{"compound": "amorphous SiO2 with 4.1 OH per nm²", "system": "reaction O-H* + MoO2Cl2 → O-MoO2Cl* + HCl at a full inhibitor layer of pivalic acid (bound by tBuCOOH + OH* → C5H9O2* + H2O; 2.8 per nm²), 1.45 nm² cell, gas at 10 Pa", "method": "transition-state theory on optB88-vdW//r2SCAN+rVV10", "remark": "not checked against measurements; one patch of a glass that a learned potential made; the slab has a lower form; with estimated vibrations", "log10 of net reaction events per site per second at 250 °C, disregarding competing reactions": -0.1, "log10 of net reaction events per site per second at 400 °C, disregarding competing reactions": -0.2, "log10 of net reaction events per site per second at 550 °C, disregarding competing reactions": -0.3}